First-principles data

B at the bcc Mo Σ3(110) twist grain boundary, most stable interstitial site, one solute atom per 0.84 nm²
functional: r²SCAN
remark: this method missed its lab check
segregation energy with respect to the interstitial solute in bulk Mo (negative if bound): -1.27 eV

hydroxylated (1̄11) surface of monoclinic HfO₂ with 2.3 terminal OH/nm² and 2.3 bridging OH/nm², band of the bend of OH bonded to Hf (one mode per cell) at the reacting site after the step (O)2HfCl2* + H2O → (O)2HfCl(OH)* + HCl (earlier: HfCl4 binds at O-H and loses Cl as HCl, then the grafted group loses Cl as HCl to another O-H), 1.3 nm² cell
functional: rev-vdW-DF2
remark: not checked against measurements; the product may have lower forms
IR intensity per cell with the field normal to the surface: 14 km/mol

non-crystalline SiO₂ with 1 mol of OH per 6 mol of Si (simulation cell Si₃₆O₇₅H₆), reaction Si-O + H2 → Si-H + H-O of one molecule with one Si-O bond, at one 1.61 Å bond picked as typical, with the attacked Si bonded to 4 O, and the leaving O to 2 Si at an angle of 157° to the bond
functional: rev-vdW-DF2 on r2SCAN+rVV10 geometries
remark: barely checked against measurements; the glass is a bond-switching model; probably about 0.2 eV too low, to judge by coupled cluster on molecules
ΔE‡ (relative to the separated gas molecule and glass): 2.43 eV
barrier to reaction from the molecule's energetically most favourable state beside the bond: 2.06 eV

surface reaction CCH₂CHC* + O* ⟶ CCHCHC* + OH* on the Ir(211) slab
functional: rev-vdW-DF2
dTS(C-H), breaking bond: 1.43 Å
H-O bond length in the transition state (forming bond): 1.23 Å
magnitude of the imaginary frequency at the transition state in the rigid-slab approximation: 1476 1/cm
net QTAIM charge on the adsorbate in the transition state: -1.14 e
ZPE correction to the forward barrier: -0.14 eV

elementary step CH₂CCHCHCHCHCHCH* + * → CHCHCHCHCHCHCCH* + H* on θ-CuAl₂(001) with Al termination
functional: harmonic transition-state theory on r2SCAN+rVV10//rev-vdW-DF2
remark: the same calculation in rev-vdW-DF2 missed its lab check on barriers
log10 of the forward rate constant in s⁻¹ at 200 °C: -4.5
log10 of the forward rate constant in s⁻¹ at 300 °C: -1.4
log10 of the forward rate constant in s⁻¹ at 400 °C: 0.8
lg(k_rev/s⁻¹) at 300 °C, site-normalised, unit coverages: 2.8

CoSi₂(111) (bare, Si-Co-Si termination), surface Si atom (bonded to 3 Co and 2 Si, and to Cl and W of the adsorbate; 0.1 Å above the adsorbate-free surface's top heavy atom) beside reacted WCl5 (split into Cl2W (on Co and Si), 2 × Cl (on Si) and Cl (on Co and Si)), coverage 0.91 per nm²
functional: r2SCAN ΔSCF on r2SCAN+rVV10 geometries
remark: its lab check passed, but had no case like this; other products may be lower
Si 2p3/2 core-level binding energy (CLBE, Fermi-level reference, aligned to one measured peak): 99.64 eV
Si 2p3/2 relative binding energy (substrate line set to zero): 0.25 eV
Si 2p3/2 initial-state shift vs. the substrate line: 0.21 eV
ΔBE_final(Si 2p3/2) vs. substrate peak: 0.04 eV

gaseous Sn(CF3), name: (trifluoromethyl)tin
functional: ωB97M-V//ωB97X-D3(BJ)
Sn 5p component of the MO emptied upon vertical ionization: 93 %
contribution from outside the free atoms' occupied shells to the orbital emptied by vertical ionisation: 4 %
r.m.s. radius of the orbital that loses an electron on vertical ionisation: 1.8 Å

amorphous InGaZnO₄ with a surface OH density of 6.9 nm⁻², C atom (in C11H24N3Zr; bonded to H, 2 C and Zr; one of 5 alike) of reacted ZrCp(NMe2)3 (turned into C11H24N3Zr (with H from the slab, on Ga and O)), coverage 0.86 per nm²
functional: HSE06 ΔSCF on r2SCAN+rVV10 geometries
remark: not checked against measurements; one small patch, and a learned potential made the glass; the surface is metastable, as it has a lower form; other products may be lower
core-level C 1s binding-energy shift (relative to C bonded to H, 2 C and Zr in gaseous ZrCp(NMe2)3): 0.03 eV

3-atom molybdenum cluster on the (110) surface of tantalum, lowest form found, unreacted with the surface
functional: GGA-PBEsol
remark: the same calculation in r2SCAN+rVV10 missed its lab check
Eb/n relative to isolated adatoms (positive = attractive): 0.43 eV
dissociation energy for loss of one atom as an isolated adatom: 0.72 eV
E_f/atom, referenced to the bulk metal: 0.86 eV
per-atom atomisation energy of the adsorbed cluster into gas-phase atoms, leaving the clean slab: 6.26 eV

In substituting for one Si atom at a depth of 3.0 Å in Co/Si-terminated CoSi(100)
functional: BEEF-vdW on rescaled rev-vdW-DF2 geometries
remark: the same calculation in rev-vdW-DF2 missed its lab check on pure metals
energy change on moving the impurity to this site from an equivalent site 4.4 Å below the surface: -0.07 eV

gas-phase reaction SiH2(NCMe) → SiH2 + MeCN, NCMe: acetonitrile
functional: PBE0-D3(BJ)
remark: not checked against measurements
ΔH_diss(298 K) of the bond: 109.5 kJ mol⁻¹
ΔS(298 K, 1 bar) for the reaction: 129 J/(mol K)

adsorbate-free wurtzite ZnO(101̄0), etch step *OH + *OH → *O + H2O(g) (H2O forming from OH and a neighbouring OH; once the site has reacted with 2 HCl), 1.34 nm² cell
functional: HSE06-D3(BJ)//r2SCAN+rVV10
remark: not checked against measurements; the initial surface may have a lower form
ΔE‡: 1.99 eV
reverse reaction barrier with the products still adsorbed: 0.99 eV

H-terminated Si(100)-(2×1) (one H per dimer atom), surface Si atom (bonded to H and 2 Si, and to S of the adsorbate; 0.1 Å above the adsorbate-free surface's top heavy atom) beside reacted COS (inserted into a surface Si-Si bond), coverage 0.85 per nm²
functional: r2SCAN+rVV10
remark: other products may be lower
bond distance R(Si–H): 1.49 Å
Si-Si bond distance: 2.35 Å
Si–S(ads) bond length: 2.16 Å

interstitial N₂ in a-In₂O₃, mean over sites beside voids, Fermi level at the conduction band minimum, against N2 gas
functional: HISS
remark: a learned potential made the glass; not checked against measurements; without dispersion
ΔEf (charge 0): 1.32 eV

polar o-Hf₀.₅Zr₀.₅O₂ with 3.12% of the cations replaced by Ca and 1.56% of the O sites left vacant as compensation, (001) film at +3% biaxial strain, one quasi-random Zr16Hf15CaO63 cell, single domain, axis 1 the long one and 3 along the polarization as counted from fluorite
functional: r2SCAN+rVV10
remark: not checked against measurements
piezoelectric stress constant e33: -2.45 C/m2
piezoelectric stress constant e31: -3.93 C/m2
piezoelectric stress constant e32: -2.39 C/m2
piezoelectric stress constant e15: -0.74 C/m2
piezoelectric stress constant e24: 0.29 C/m2

non-crystalline Al₂O₃ layer over a non-crystalline InGaZn₄O₇ underlayer, added N atom (bonded to 1 O at 1.50 Å, 2 Al at 1.88 to 1.94 Å and 1 Zn at 2.19 Å; 2.1 Å into the amorphous Al2O3 from the interface) at an O vacancy with 2 N in place of 2 O beside it (charge +2; 1.2 Å into the amorphous Al2O3 from the interface) in a stack
functional: PBEsol ΔSCF on HSE06 geometries
remark: atoms' shifts narrowly missed their lab check; one small model of the interface; includes a wider rearrangement of the stack
EB(N 1s) with respect to the VBM of a-InGaZn₄O₇, calibrated with a single experimental peak: 397.26 eV

W (110), bare, tetrakis(tert-butoxo)hafnium adsorbed on a full inhibitor layer of trimethoxy(propyl)silane (bound by Si(nPr)(OMe)3 → SiC5H13O2* + CH2O* + ½ H2; 2.0 per nm²), 1.48 nm² cell, gas at 10 Pa
functional: transition-state theory on r2SCAN+rVV10
remark: not checked against measurements; with estimated vibrations
lg θeq for molecular adsorption at 250 °C, with no reactions considered: -7.6

NiCl₂ (101̄4) surface, reaction Ni(hfac)* + Cl* → Ni vacancy + NiCl(hfac)(g) at a top Ni atom (originally bonded to 5 Cl), 1.44 nm² cell
functional: r2SCAN+rVV10
remark: not checked against measurements
desorption energy of the volatile etch product: 2.81 eV

B-Nb2O5 (space group C2/c), Al on Nb's site, with the pure elements as reservoirs
functional: rev-vdW-DF2 with HSE06 band edges
remark: not checked against measurements
defect formation energy at mid-gap: 2.50 eV
most stable charge state with the Fermi level at midgap: -2 e

wurtzite GaN (space group P6₃mc), Co atom occupying a Ga lattice site, charge 0, spin 2, about Cs symmetry, nucleus: N with 3 Ga at 1.94 to 1.95 Å and 1 Co at 1.96 Å, 1.96 Å from the atom with the most spin, mean of 3 alike
functional: HSE06
p-orbital spin population in the atom's PAW sphere: 0.122 electrons

amorphous SiOCN with 11% H (modelled as Si40O40N18C10H14), reaction Si-O + NH3 → Si-NH2 + H-O of one molecule with one Si-O bond, at one 1.68 Å bond picked for a low transition state, with the attacked Si bonded to 2 O, 1 N and 1 C, and the leaving O to 2 Si at an angle of 153° to the bond
functional: r2SCAN on r2SCAN+rVV10 geometries
remark: not checked against measurements; the glass is a bond-switching model; other bonds change too
ΔE(free molecule + empty glass → pre-reaction complex): -0.11 eV

V_O with NH added, near the amorphous HfO₂/amorphous In₂O₃ interface, 0.0 Å into the amorphous HfO2 from interface 1
functional: HSE06
remark: one site in one model; the passivant doesn't stay bonded at the defect; its depth differs with its charge
net spin polarization N↑ − N↓ in charge state +4: 2 μ_B
Hirshfeld spin moment of the N atom carrying the most spin, charge state +4: 0.98 μ_B

gas-phase reaction Hf(CH3)2Cp2 + Si(OH)(CH3)(OSiH3)2 → Hf(OSi(CH3)(OSiH3)2)(CH3)Cp2 + CH4, second reactant: a molecular model of a silanol beside a methyl; surface modeled: a low-k organosilicate
functional: ωB97X-D3(BJ)
Δ‡S at 298 K and 1 bar (singlet PES, referenced to separated reactants): -238.7 J/(mol K)
ΔZPE‡ (singlet, relative to separated reactants): 5.5 kJ mol⁻¹

attack of HF in water that breaks the Si-Si bond of SiH₂(OH)-Si(GeH₃)₃ (a model cluster for SiGe), 3 further explicit waters, etchant at 1 mol/L, associative path
functional: ωB97M-V/SMD//B3LYP-D4
remark: this method missed its lab check
gas-phase electronic energy term in the Gibbs free energy barrier ΔG‡ at 25 °C: 24.8 kJ mol⁻¹
continuum solvation correction ΔΔG_solv to the free-energy barrier at 25 °C: -26.8 kJ mol⁻¹
ZPE correction to the activation free energy at 25 °C: 9.3 kJ mol⁻¹
ΔH_therm contribution to ΔG‡(25 °C): -0.8 kJ mol⁻¹
−TΔ‡S (25 °C): 54.9 kJ mol⁻¹